DFT results

- CN₄Y₅ (R3̄m), (112̄0) slab, 3.4 Å slab: HISS (remark: doubtful: it includes the strain energy of another functional's geometry) surface energy 1.80 J m⁻²
- CsCoF3 (P63/mmc), (11-20) surface, 12.5 Å film: r2SCAN (remark: doubtful: the cell isn't fully relaxed) surface energy 0.19 J m⁻²
- AsBiHg (R3m), (112̄0) slab, 6.0 Å slab: r2SCAN (remark: doubtful: it includes the strain energy of another functional's geometry) surface energy 0.26 J m⁻²
- Fe₂Pd₃Pt₄ (C2/m), (100) slab, 8.2 Å slab: PBEsol surface energy 2.13 J m⁻²